Relaxed structures from a DFT study of these cases:
- bis(cyclopentadienyl)ruthenium adsorbed on bare WC(0001), ending in W
- the reaction RuCp2 → C10H9Ru* + H* (by C-H scission; RuCp2 = bis(cyclopentadienyl)ruthenium) on bare WC(0001), ending in W

They can include metastable forms and reference structures, such as a clean host or a free molecule. Learned potentials proposed many of the starting structures, and made any amorphous part.

A slab (C46H10RuW48), relaxed in r2SCAN+rVV10 with the first 36 atoms held:
105
Lattice="10.0706 0 0 -5.0353 8.7213 0 0 0 30" pbc="T T F"
W 0 0 6
W 5.035 0 6
W 2.518 1.454 6
W 7.553 1.454 6
W 0 2.907 6
W 5.035 2.907 6
W -2.518 4.361 6
W 2.518 4.361 6
W 0 5.814 6
W 5.035 5.814 6
W -2.518 7.268 6
W 2.518 7.268 6
C 1.678 0 7.416
C 6.714 0 7.416
C -0.839 1.454 7.416
C 4.196 1.454 7.416
C 1.678 2.907 7.416
C 6.714 2.907 7.416
C -0.839 4.361 7.416
C 4.196 4.361 7.416
C -3.357 5.814 7.416
C 1.678 5.814 7.416
C -0.839 7.268 7.416
C 4.196 7.268 7.416
W 0 0 8.833
W 5.035 0 8.833
W 2.518 1.454 8.833
W 7.553 1.454 8.833
W 0 2.907 8.833
W 5.035 2.907 8.833
W -2.518 4.361 8.833
W 2.518 4.361 8.833
W 0 5.814 8.833
W 5.035 5.814 8.833
W -2.518 7.268 8.833
W 2.518 7.268 8.833
C 1.677 0.001 10.254
C 6.714 0.002 10.253
C -0.838 1.454 10.257
C 4.195 1.454 10.254
C 1.677 2.906 10.254
C 6.714 2.906 10.253
C -0.839 4.359 10.253
C 4.196 4.36 10.252
C -3.357 5.814 10.252
C 1.679 5.814 10.252
C -0.839 7.269 10.252
C 4.197 7.269 10.253
W 0.002 -0.001 11.671
W 5.036 0.001 11.669
W 2.513 1.454 11.672
W 7.552 1.454 11.669
W 0.002 2.908 11.671
W 5.036 2.906 11.669
W -2.516 4.358 11.667
W 2.516 4.359 11.668
W 0 5.814 11.667
W 5.035 5.815 11.667
W -2.519 7.27 11.668
W 2.52 7.27 11.667
C 1.666 -0.001 13.114
C 6.718 0.004 13.106
C -0.825 1.454 13.112
C 4.195 1.454 13.103
C 1.666 2.908 13.114
C 6.718 2.903 13.106
C -0.834 4.355 13.107
C 4.195 4.358 13.1
C -3.358 5.818 13.094
C 1.678 5.811 13.094
C -0.84 7.271 13.1
C 4.201 7.274 13.107
W -2.527 4.392 14.445
W -0.008 5.82 14.45
W 5.027 5.809 14.45
W 2.508 7.236 14.445
W 10.064 -0.001 14.509
W 2.545 1.454 14.456
W 7.556 1.454 14.479
W -0.007 2.908 14.509
W 5.041 2.909 14.46
W 2.525 4.357 14.452
W -2.511 7.272 14.452
W 0.005 8.719 14.46
C 9.101 1.454 16.277
H 7.941 1.454 16.444
C 9.81 0.274 16.908
C -0.26 2.634 16.908
H -0.661 3.637 16.947
H 4.373 7.993 16.948
C 0.852 0.747 17.692
C 0.853 2.16 17.693
H 1.589 0.105 18.152
H 1.59 2.801 18.152
Ru 9.087 1.455 18.608
H 6.544 0.077 18.993
H 6.501 2.76 18.96
C 7.233 0.724 19.516
C 7.21 2.148 19.498
C 8.354 0.304 20.298
C 8.318 2.622 20.268
H -1.499 3.655 20.448
H 3.604 8.006 20.502
C 9.028 1.48 20.76
H -0.16 1.501 21.379

A slab (C46H10RuW48), relaxed in r2SCAN+rVV10 with the first 36 atoms held:
105
Lattice="10.0706 0 0 -5.0353 8.7213 0 0 0 30" pbc="T T F"
W 0 0 6
W 5.035 0 6
W 2.518 1.454 6
W 7.553 1.454 6
W 0 2.907 6
W 5.035 2.907 6
W -2.518 4.361 6
W 2.518 4.361 6
W 0 5.814 6
W 5.035 5.814 6
W -2.518 7.268 6
W 2.518 7.268 6
C 1.678 0 7.416
C 6.714 0 7.416
C -0.839 1.454 7.416
C 4.196 1.454 7.416
C 1.678 2.907 7.416
C 6.714 2.907 7.416
C -0.839 4.361 7.416
C 4.196 4.361 7.416
C -3.357 5.814 7.416
C 1.678 5.814 7.416
C -0.839 7.268 7.416
C 4.196 7.268 7.416
W 0 0 8.833
W 5.035 0 8.833
W 2.518 1.454 8.833
W 7.553 1.454 8.833
W 0 2.907 8.833
W 5.035 2.907 8.833
W -2.518 4.361 8.833
W 2.518 4.361 8.833
W 0 5.814 8.833
W 5.035 5.814 8.833
W -2.518 7.268 8.833
W 2.518 7.268 8.833
C 6.711 0.001 10.259
C 4.199 1.455 10.258
C 9.227 1.45 10.255
C 1.68 2.907 10.251
C 6.713 2.908 10.262
C -0.84 4.36 10.253
C 4.202 4.362 10.256
C -3.357 5.815 10.264
C 1.679 5.816 10.252
C -0.84 7.27 10.259
C 4.198 7.267 10.257
C -3.358 8.718 10.258
W 5.035 0.004 11.674
W 2.519 1.454 11.657
W 7.547 1.453 11.671
W -0.002 2.9 11.657
W 5.036 2.908 11.673
W -2.518 4.36 11.674
W 2.524 4.362 11.655
W 0.001 5.816 11.663
W 5.042 5.814 11.678
W -2.518 7.268 11.676
W 2.516 7.271 11.664
W 5.031 8.72 11.671
C 1.665 0 13.105
C 6.7 0.005 13.118
C 9.216 1.443 13.11
C 4.193 1.462 13.113
C 1.678 2.909 13.08
C 6.709 2.914 13.128
C -0.824 4.358 13.081
C 4.202 4.366 13.106
C 1.681 5.813 13.09
C 6.719 5.79 13.149
C -0.83 7.271 13.116
C 4.193 7.271 13.107
W 2.521 1.49 14.443
W 0.027 2.908 14.428
W 2.503 4.363 14.427
W 0.038 5.76 14.436
W 2.513 7.271 14.449
W 7.558 1.434 14.488
W 4.985 2.942 14.491
W -2.431 4.336 14.502
W 5 5.827 14.495
W -2.504 7.309 14.491
W -0.027 8.705 14.497
W 4.997 8.713 14.462
C 6.97 2.875 16.241
C -2.834 8.713 16.236
C -1.494 8.014 16.349
H 2.291 1.118 16.438
H 4.409 0.007 16.543
H 7.142 1.766 16.503
H 4.664 2.848 16.551
C 5.625 3.403 16.711
Ru -3.27 5.678 16.664
H -1.142 3.667 17.064
C 7.853 3.793 17.055
C -3.733 8.036 17.229
C -1.704 6.96 17.382
H -4.719 8.407 17.482
H -0.861 6.452 17.84
C 5.753 4.109 17.94
C -2.945 7.232 18.08
C 7.137 4.263 18.215
H 4.926 4.371 18.584
H -2.49 4.576 19.15
H -3.203 6.943 19.09

A slab (C46H10RuW48), relaxed in r2SCAN+rVV10 with the first 36 atoms held:
105
Lattice="10.0706 0 0 -5.0353 8.7213 0 0 0 30" pbc="T T F"
W 0 0 6
W 5.035 0 6
W 2.518 1.454 6
W 7.553 1.454 6
W 0 2.907 6
W 5.035 2.907 6
W -2.518 4.361 6
W 2.518 4.361 6
W 0 5.814 6
W 5.035 5.814 6
W -2.518 7.268 6
W 2.518 7.268 6
C 1.678 0 7.416
C 6.714 0 7.416
C -0.839 1.454 7.416
C 4.196 1.454 7.416
C 1.678 2.907 7.416
C 6.714 2.907 7.416
C -0.839 4.361 7.416
C 4.196 4.361 7.416
C -3.357 5.814 7.416
C 1.678 5.814 7.416
C -0.839 7.268 7.416
C 4.196 7.268 7.416
W 0 0 8.833
W 5.035 0 8.833
W 2.518 1.454 8.833
W 7.553 1.454 8.833
W 0 2.907 8.833
W 5.035 2.907 8.833
W -2.518 4.361 8.833
W 2.518 4.361 8.833
W 0 5.814 8.833
W 5.035 5.814 8.833
W -2.518 7.268 8.833
W 2.518 7.268 8.833
C 1.679 0 10.251
C 6.714 0.001 10.251
C -0.838 1.456 10.253
C 4.197 1.454 10.251
C 1.678 2.907 10.255
C 6.713 2.908 10.253
C -0.839 4.361 10.256
C 4.194 4.361 10.254
C -3.357 5.813 10.252
C 1.677 5.814 10.255
C -0.838 7.265 10.253
C 4.197 7.268 10.252
W 0.001 0.002 11.666
W 2.517 1.454 11.667
W 7.554 1.457 11.667
W 0 2.909 11.672
W 5.034 2.908 11.669
W -2.516 4.361 11.672
W 2.516 4.361 11.671
W 0 5.812 11.672
W 5.034 5.813 11.669
W -2.517 7.265 11.667
W 2.517 7.268 11.667
W 0.001 8.72 11.666
C 6.716 0.006 13.095
C -0.834 1.465 13.105
C 4.2 1.452 13.095
C 1.674 2.901 13.112
C 6.709 2.909 13.102
C -0.837 4.361 13.124
C 4.184 4.36 13.104
C 1.674 5.821 13.112
C 6.709 5.813 13.102
C -0.834 7.256 13.105
C 4.2 7.27 13.095
C -3.354 8.715 13.095
W 5.036 0.002 14.449
W 2.538 1.426 14.446
W 2.539 7.296 14.446
W -5.034 8.719 14.449
W 7.552 1.453 14.452
W 0.003 2.9 14.502
W 5.028 2.905 14.459
W 2.505 4.361 14.481
W 7.525 4.361 14.458
W 0.002 5.822 14.502
W 5.027 5.817 14.459
W -2.518 7.268 14.452
C 0.957 4.361 16.329
H 2.111 4.362 16.464
H 0.625 2.171 16.931
C 0.249 3.186 16.941
C 0.246 5.536 16.938
H 0.62 6.551 16.927
C -0.866 3.653 17.717
C -0.868 5.068 17.716
H -1.6 3.012 18.183
H -1.603 5.707 18.18
Ru 0.984 4.364 18.629
H 3.501 2.951 19.026
H 3.584 5.635 18.956
C 2.823 3.616 19.541
C 2.868 5.041 19.504
C 1.701 3.226 20.336
C 1.773 5.541 20.275
H 1.533 6.58 20.438
H 1.399 2.213 20.553
C 1.048 4.417 20.784
H 0.166 4.461 21.404

A slab (C46H10RuW48), relaxed in r2SCAN+rVV10 with the first 36 atoms held:
105
Lattice="10.0706 0 0 -5.0353 8.7213 0 0 0 30" pbc="T T F"
W 0 0 6
W 5.035 0 6
W 2.518 1.454 6
W 7.553 1.454 6
W 0 2.907 6
W 5.035 2.907 6
W -2.518 4.361 6
W 2.518 4.361 6
W 0 5.814 6
W 5.035 5.814 6
W -2.518 7.268 6
W 2.518 7.268 6
C 1.678 0 7.416
C 6.714 0 7.416
C -0.839 1.454 7.416
C 4.196 1.454 7.416
C 1.678 2.907 7.416
C 6.714 2.907 7.416
C -0.839 4.361 7.416
C 4.196 4.361 7.416
C -3.357 5.814 7.416
C 1.678 5.814 7.416
C -0.839 7.268 7.416
C 4.196 7.268 7.416
W 0 0 8.833
W 5.035 0 8.833
W 2.518 1.454 8.833
W 7.553 1.454 8.833
W 0 2.907 8.833
W 5.035 2.907 8.833
W -2.518 4.361 8.833
W 2.518 4.361 8.833
W 0 5.814 8.833
W 5.035 5.814 8.833
W -2.518 7.268 8.833
W 2.518 7.268 8.833
C 1.679 0.004 10.258
C 6.714 -0.001 10.252
C -0.836 1.455 10.259
C 4.191 1.455 10.257
C 1.679 2.907 10.267
C 6.712 2.907 10.253
C -0.836 4.36 10.259
C 4.191 4.36 10.257
C -3.357 5.815 10.252
C 1.679 5.81 10.258
C -0.839 7.265 10.253
C 4.197 7.271 10.254
W 0.002 0.004 11.672
W 5.033 0.002 11.66
W 2.515 1.459 11.682
W 7.552 1.453 11.659
W 0 2.907 11.683
W 5.033 2.907 11.664
W -2.519 4.362 11.659
W 2.515 4.356 11.682
W 0.002 5.81 11.672
W 5.033 5.813 11.66
W -2.514 7.269 11.662
W 2.521 7.267 11.662
C 1.682 0.01 13.114
C 9.225 1.446 13.118
C 4.189 1.456 13.111
C 6.712 2.907 13.084
C -0.846 4.368 13.118
C 4.189 4.359 13.111
C -3.354 5.82 13.085
C 1.682 5.805 13.114
C -0.831 7.263 13.095
C 4.204 7.273 13.095
C 1.681 8.716 13.085
C 1.686 2.907 13.167
W 5.056 5.847 14.425
W -2.515 7.275 14.447
W 2.52 7.261 14.446
W 0.021 8.69 14.426
W 2.536 1.419 14.52
W 7.519 1.446 14.454
W -0.084 2.907 14.501
W 5.031 2.908 14.49
W 2.536 4.396 14.519
W 7.519 4.369 14.453
W 0.028 5.856 14.465
W -5.008 8.68 14.465
C 8.803 2.15 16.273
H 5.221 2.907 16.339
C -1.267 3.665 16.273
H 7.743 1.74 16.448
H -2.327 4.075 16.448
C 3.963 2.908 16.462
Ru 1.546 2.909 16.828
H 3.692 0.728 16.997
H 3.693 5.089 16.993
C 3.449 1.759 17.22
C 3.45 4.059 17.218
C -0.302 1.753 17.335
C -0.302 4.064 17.334
H -0.237 0.733 17.699
H -0.237 5.083 17.698
C -0.051 2.908 18.148
C 2.829 2.197 18.424
C 2.829 3.623 18.422
H 2.454 1.553 19.206
H 0.231 2.909 19.192
H 2.453 4.269 19.203

A slab (C46H10RuW48), relaxed in r2SCAN+rVV10 with the first 36 atoms held:
105
Lattice="10.0706 0 0 -5.0353 8.7213 0 0 0 30" pbc="T T F"
W 0 0 6
W 5.035 0 6
W 2.518 1.454 6
W 7.553 1.454 6
W 0 2.907 6
W 5.035 2.907 6
W -2.518 4.361 6
W 2.518 4.361 6
W 0 5.814 6
W 5.035 5.814 6
W -2.518 7.268 6
W 2.518 7.268 6
C 1.678 0 7.416
C 6.714 0 7.416
C -0.839 1.454 7.416
C 4.196 1.454 7.416
C 1.678 2.907 7.416
C 6.714 2.907 7.416
C -0.839 4.361 7.416
C 4.196 4.361 7.416
C -3.357 5.814 7.416
C 1.678 5.814 7.416
C -0.839 7.268 7.416
C 4.196 7.268 7.416
W 0 0 8.833
W 5.035 0 8.833
W 2.518 1.454 8.833
W 7.553 1.454 8.833
W 0 2.907 8.833
W 5.035 2.907 8.833
W -2.518 4.361 8.833
W 2.518 4.361 8.833
W 0 5.814 8.833
W 5.035 5.814 8.833
W -2.518 7.268 8.833
W 2.518 7.268 8.833
C 1.679 0 10.252
C 6.714 0.001 10.253
C -0.839 1.455 10.253
C 4.196 1.454 10.252
C 1.677 2.908 10.253
C 6.714 2.908 10.253
C -0.84 4.36 10.253
C 4.196 4.361 10.252
C -3.356 5.813 10.253
C 1.678 5.814 10.253
C -0.839 7.267 10.253
C 4.196 7.268 10.252
W 0 0.001 11.669
W 5.035 -0.001 11.669
W 2.516 1.454 11.669
W 7.554 1.456 11.669
W -0.001 2.908 11.672
W 5.036 2.908 11.669
W -2.516 4.36 11.672
W 2.516 4.361 11.669
W -0.001 5.813 11.671
W 5.036 5.814 11.669
W -2.517 7.266 11.669
W 2.517 7.268 11.669
C 1.678 0.001 13.1
C 6.714 0.001 13.102
C -0.835 1.459 13.107
C 4.196 1.454 13.1
C 1.67 2.907 13.108
C 6.716 2.914 13.107
C -0.841 4.358 13.108
C 4.197 4.361 13.1
C -3.352 5.807 13.108
C 1.674 5.815 13.104
C -0.837 7.264 13.104
C 4.196 7.268 13.1
W 5.032 0.002 14.459
W 7.545 1.441 14.451
W 2.523 1.455 14.457
W 0.001 2.91 14.483
W 5.033 2.902 14.455
W -2.516 4.363 14.482
W 2.531 4.362 14.451
W -0.001 5.813 14.465
W 5.033 5.819 14.457
W -2.523 7.28 14.451
W 2.521 7.266 14.459
W 5.032 8.717 14.455
H 7.954 2.178 17.139
C -1.571 3.111 17.182
H 0.574 2.437 17.29
C -0.141 3.247 17.283
C -2.152 4.423 17.291
H 6.862 4.65 17.299
C 0.158 4.647 17.434
C -1.077 5.37 17.438
H 1.145 5.075 17.522
H -1.189 6.439 17.529
Ru -1.051 3.986 19.127
H 7.774 1.845 20.673
H 0.384 2.105 20.824
C 8.316 2.77 20.791
H 6.689 4.308 20.844
C -0.335 2.909 20.874
C -2.329 4.075 20.883
C -0.032 4.297 21.02
C -1.267 5.018 21.026
H 0.954 4.725 21.106
H -1.376 6.088 21.118

A slab (C46H10RuW48), relaxed in r2SCAN+rVV10 with the first 36 atoms held:
105
Lattice="10.0706 0 0 -5.0353 8.7213 0 0 0 30" pbc="T T F"
W 0 0 6
W 5.035 0 6
W 2.518 1.454 6
W 7.553 1.454 6
W 0 2.907 6
W 5.035 2.907 6
W -2.518 4.361 6
W 2.518 4.361 6
W 0 5.814 6
W 5.035 5.814 6
W -2.518 7.268 6
W 2.518 7.268 6
C 1.678 0 7.416
C 6.714 0 7.416
C -0.839 1.454 7.416
C 4.196 1.454 7.416
C 1.678 2.907 7.416
C 6.714 2.907 7.416
C -0.839 4.361 7.416
C 4.196 4.361 7.416
C -3.357 5.814 7.416
C 1.678 5.814 7.416
C -0.839 7.268 7.416
C 4.196 7.268 7.416
W 0 0 8.833
W 5.035 0 8.833
W 2.518 1.454 8.833
W 7.553 1.454 8.833
W 0 2.907 8.833
W 5.035 2.907 8.833
W -2.518 4.361 8.833
W 2.518 4.361 8.833
W 0 5.814 8.833
W 5.035 5.814 8.833
W -2.518 7.268 8.833
W 2.518 7.268 8.833
C 4.199 7.267 10.246
C 6.712 0.002 10.251
C -0.838 1.46 10.256
C 4.194 1.456 10.254
C 1.671 2.907 10.258
C 6.714 2.911 10.265
C -0.842 4.36 10.269
C 4.196 4.357 10.253
C -3.353 5.812 10.259
C 1.674 5.811 10.251
C -0.839 7.266 10.261
C -3.351 8.72 10.253
W 2.518 7.263 11.646
W 0.009 0.001 11.655
W 5.031 0.002 11.663
W 2.515 1.453 11.668
W 7.552 1.454 11.663
W -0.006 2.917 11.685
W 5.036 2.906 11.673
W -2.516 4.362 11.694
W 2.513 4.357 11.663
W -0.001 5.814 11.68
W 5.038 5.812 11.656
W -2.514 7.269 11.674
C -0.818 1.457 13.094
C 4.193 1.453 13.104
C 1.651 2.909 13.118
C 6.711 2.892 13.142
C 4.187 4.355 13.094
C -3.355 5.838 13.109
C 1.683 5.81 13.077
C -0.838 7.275 13.134
C 4.208 7.265 13.066
C -3.341 8.715 13.094
C 1.67 8.704 13.064
C -0.841 4.388 13.173
W 7.644 1.345 14.446
W 2.503 1.478 14.447
W 2.511 4.373 14.44
W 5.005 5.836 14.428
W 2.563 7.25 14.406
W -5 8.704 14.425
W 5.082 0.008 14.482
W -0.002 2.907 14.523
W 4.977 2.924 14.481
W 7.42 4.408 14.525
W 0.069 5.866 14.511
W -2.564 7.251 14.511
C 7.752 2.494 16.271
C 6.503 3.323 16.283
C -0.315 7.539 16.31
H 7.487 1.34 16.371
H 0.139 8.665 16.399
H 5.57 2.7 16.483
H -2.506 8.072 16.666
Ru -1.329 5.164 16.799
C -1.678 7.382 16.892
H 1.512 6.392 17.037
C 0.452 6.568 17.146
C 6.794 4.35 17.325
C -1.457 2.942 17.377
H -0.621 2.35 17.728
H 6.031 5.047 17.653
C -2.207 3.862 18.167
C -1.592 6.747 18.184
C -0.26 6.279 18.347
H -2.38 6.716 18.923
H -2.042 4.1 19.211
H 0.161 5.806 19.222

A slab (C46H10RuW48), relaxed in r2SCAN+rVV10 with the first 36 atoms held:
105
Lattice="10.0706 0 0 -5.0353 8.7213 0 0 0 30" pbc="T T F"
W 0 0 6
W 5.035 0 6
W 2.518 1.454 6
W 7.553 1.454 6
W 0 2.907 6
W 5.035 2.907 6
W -2.518 4.361 6
W 2.518 4.361 6
W 0 5.814 6
W 5.035 5.814 6
W -2.518 7.268 6
W 2.518 7.268 6
C 1.678 0 7.416
C 6.714 0 7.416
C -0.839 1.454 7.416
C 4.196 1.454 7.416
C 1.678 2.907 7.416
C 6.714 2.907 7.416
C -0.839 4.361 7.416
C 4.196 4.361 7.416
C -3.357 5.814 7.416
C 1.678 5.814 7.416
C -0.839 7.268 7.416
C 4.196 7.268 7.416
W 0 0 8.833
W 5.035 0 8.833
W 2.518 1.454 8.833
W 7.553 1.454 8.833
W 0 2.907 8.833
W 5.035 2.907 8.833
W -2.518 4.361 8.833
W 2.518 4.361 8.833
W 0 5.814 8.833
W 5.035 5.814 8.833
W -2.518 7.268 8.833
W 2.518 7.268 8.833
C 6.713 0.001 10.254
C 4.197 1.455 10.257
C 9.225 1.452 10.253
C 1.68 2.909 10.251
C 6.714 2.909 10.265
C -0.842 4.36 10.252
C 4.201 4.363 10.259
C 1.679 5.816 10.251
C 6.713 5.813 10.264
C -0.839 7.269 10.255
C 4.198 7.266 10.256
C -3.358 8.719 10.255
W 5.038 -0.001 11.669
W 10.067 -0.001 11.667
W 2.515 1.451 11.655
W 7.546 1.455 11.673
W 0.001 2.903 11.654
W 5.031 2.905 11.68
W 2.522 4.367 11.659
W 7.55 4.358 11.682
W 0.003 5.817 11.66
W 5.042 5.816 11.684
W -2.518 7.268 11.674
W 2.518 7.272 11.663
C 6.713 0.004 13.114
C 4.187 1.421 13.085
C 9.215 1.443 13.098
C 1.671 2.906 13.084
C -0.809 4.359 13.069
C 4.197 4.389 13.107
C 1.678 5.828 13.08
C -0.819 7.27 13.107
C 4.199 7.264 13.111
C -3.37 8.718 13.092
C 6.706 2.907 13.154
C -3.355 5.811 13.15
W 0.011 2.908 14.425
W 2.479 4.378 14.435
W 0.033 5.757 14.442
W 2.521 7.264 14.447
W 5.004 8.71 14.441
W 7.587 1.44 14.486
W 2.503 1.474 14.454
W 4.886 2.934 14.489
W -2.393 4.328 14.512
W 5.047 5.84 14.514
W -2.467 7.339 14.485
W -0.006 8.716 14.495
H 3.264 2.953 15.527
C 5.891 3.581 16.219
C 7.274 3.019 16.259
C -1.314 8.033 16.332
C -2.681 8.662 16.299
H 7.256 1.868 16.434
H 4.565 0.107 16.453
H 2.379 1.062 16.478
Ru -3.021 5.742 16.644
C -3.487 7.928 17.326
C -2.174 3.782 17.379
C -1.382 7.009 17.4
C 5.651 4.272 17.476
H -4.475 8.251 17.63
H -1.136 3.682 17.673
H 4.673 4.567 17.834
H -0.494 6.524 17.788
C 6.861 4.266 18.234
C -2.594 7.196 18.153
H -2.777 6.888 19.172
H 6.978 4.581 19.262

A slab (C46H10RuW48), relaxed in r2SCAN+rVV10 with the first 36 atoms held:
105
Lattice="10.0706 0 0 -5.0353 8.7213 0 0 0 30" pbc="T T F"
W 0 0 6
W 5.035 0 6
W 2.518 1.454 6
W 7.553 1.454 6
W 0 2.907 6
W 5.035 2.907 6
W -2.518 4.361 6
W 2.518 4.361 6
W 0 5.814 6
W 5.035 5.814 6
W -2.518 7.268 6
W 2.518 7.268 6
C 1.678 0 7.416
C 6.714 0 7.416
C -0.839 1.454 7.416
C 4.196 1.454 7.416
C 1.678 2.907 7.416
C 6.714 2.907 7.416
C -0.839 4.361 7.416
C 4.196 4.361 7.416
C -3.357 5.814 7.416
C 1.678 5.814 7.416
C -0.839 7.268 7.416
C 4.196 7.268 7.416
W 0 0 8.833
W 5.035 0 8.833
W 2.518 1.454 8.833
W 7.553 1.454 8.833
W 0 2.907 8.833
W 5.035 2.907 8.833
W -2.518 4.361 8.833
W 2.518 4.361 8.833
W 0 5.814 8.833
W 5.035 5.814 8.833
W -2.518 7.268 8.833
W 2.518 7.268 8.833
C 1.68 -0.001 10.248
C 4.195 4.358 10.249
C -3.357 5.814 10.249
C 4.192 7.268 10.247
C 6.713 0.003 10.25
C -0.839 1.456 10.251
C 4.196 1.453 10.253
C 1.679 2.906 10.253
C 6.716 2.909 10.254
C -0.838 4.362 10.259
C 1.676 5.813 10.259
C -0.835 7.266 10.252
W 5.036 0 11.669
W 2.514 1.451 11.663
W 7.547 1.461 11.668
W 0.004 2.904 11.673
W 5.042 2.91 11.667
W -2.515 4.364 11.667
W 2.517 4.354 11.675
W 0.002 5.814 11.682
W 5.03 5.813 11.662
W -2.516 7.27 11.658
W 2.512 7.273 11.668
W 5.032 8.717 11.656
C 6.712 0.026 13.097
C 9.226 1.448 13.08
C 4.189 1.462 13.103
C 1.675 2.88 13.103
C 6.706 2.927 13.117
C -0.821 4.356 13.141
C 4.211 4.354 13.083
C 1.677 5.819 13.121
C 6.689 5.823 13.072
C -0.829 7.273 13.096
C 4.188 7.265 13.08
C -3.353 8.719 13.085
W 4.994 5.83 14.448
W -2.556 7.256 14.431
W -5.019 8.696 14.421
W 5.04 0.005 14.465
W 2.523 1.424 14.515
W 7.613 1.456 14.46
W 0.006 2.856 14.502
W 5.032 2.893 14.497
W 2.541 4.367 14.492
W -2.542 4.463 14.497
W -0.022 5.863 14.536
W 2.518 7.311 14.491
C 4.233 1.37 16.235
Ru 1.845 5.701 16.305
C -1.611 3.117 16.411
C -1.544 5.456 16.42
H 4.749 0.373 16.467
C -0.193 3.485 16.608
C -2.442 4.309 16.613
C 5.008 2.569 16.701
C 2.841 1.516 16.778
H 8.094 2.145 16.779
C -0.117 4.982 16.812
H -1.875 6.405 16.854
H 6.004 2.377 17.087
H 2.331 0.64 17.161
H 0.426 2.831 17.209
H 6.769 4.334 17.267
C 4.092 3.326 17.538
C 2.873 2.724 17.592
H 0.072 5.308 17.857
H 4.368 4.235 18.062
H 2.054 3.065 18.212

A slab (C46H10RuW48), relaxed in r2SCAN+rVV10 with the first 36 atoms held:
105
Lattice="10.0706 0 0 -5.0353 8.7213 0 0 0 30" pbc="T T F"
W 0 0 6
W 5.035 0 6
W 2.518 1.454 6
W 7.553 1.454 6
W 0 2.907 6
W 5.035 2.907 6
W -2.518 4.361 6
W 2.518 4.361 6
W 0 5.814 6
W 5.035 5.814 6
W -2.518 7.268 6
W 2.518 7.268 6
C 1.678 0 7.416
C 6.714 0 7.416
C -0.839 1.454 7.416
C 4.196 1.454 7.416
C 1.678 2.907 7.416
C 6.714 2.907 7.416
C -0.839 4.361 7.416
C 4.196 4.361 7.416
C -3.357 5.814 7.416
C 1.678 5.814 7.416
C -0.839 7.268 7.416
C 4.196 7.268 7.416
W 0 0 8.833
W 5.035 0 8.833
W 2.518 1.454 8.833
W 7.553 1.454 8.833
W 0 2.907 8.833
W 5.035 2.907 8.833
W -2.518 4.361 8.833
W 2.518 4.361 8.833
W 0 5.814 8.833
W 5.035 5.814 8.833
W -2.518 7.268 8.833
W 2.518 7.268 8.833
C 1.68 0.001 10.249
C 6.711 0.002 10.249
C -0.838 1.456 10.25
C 4.194 7.268 10.246
C 4.194 1.453 10.256
C 1.678 2.906 10.257
C 6.713 2.908 10.25
C -0.837 4.362 10.258
C 4.196 4.36 10.25
C -3.355 5.815 10.251
C 1.679 5.813 10.254
C -0.837 7.265 10.255
W -0.001 0 11.66
W 5.033 0.001 11.668
W 2.514 1.452 11.675
W 7.549 1.456 11.66
W 0.001 2.909 11.677
W 5.035 2.907 11.669
W -2.514 4.363 11.664
W 2.52 4.357 11.675
W 0.004 5.817 11.68
W 5.039 5.813 11.659
W -2.516 7.268 11.667
W 2.516 7.269 11.661
C 6.716 0.011 13.089
C 9.233 1.444 13.078
C 4.185 1.465 13.119
C 1.672 2.887 13.125
C 6.688 2.913 13.091
C -0.825 4.375 13.135
C 4.218 4.352 13.086
C 1.679 5.817 13.097
C 6.71 5.814 13.087
C -0.835 7.261 13.109
C 4.196 7.264 13.081
C -3.353 8.711 13.091
W 7.566 1.451 14.435
W 5.026 5.852 14.431
W 2.525 7.296 14.439
W 5.041 8.704 14.437
W 5.051 0 14.465
W 2.499 1.41 14.508
W -0.07 2.862 14.5
W 5.042 2.914 14.528
W 7.528 4.322 14.482
W 2.562 4.385 14.486
W 0.05 5.891 14.548
W -2.543 7.262 14.454
C 4.304 1.329 16.248
Ru 1.73 3.15 16.335
C -1.647 5.724 16.445
H 4.809 0.313 16.468
C -1.576 3.393 16.456
C -2.491 4.54 16.606
C -0.251 5.379 16.703
H -2.051 6.706 16.744
C 5.123 2.478 16.761
H 8.186 2.438 16.89
C -0.189 3.883 16.866
C 2.971 1.461 16.984
H 6.173 2.293 16.956
H 2.398 0.57 17.214
H 6.698 4.54 17.231
H 0.37 6.009 17.331
C 4.378 3.118 17.805
H 0.042 3.534 17.896
C 3.157 2.505 17.992
H 4.751 3.938 18.407
H 2.495 2.67 18.835
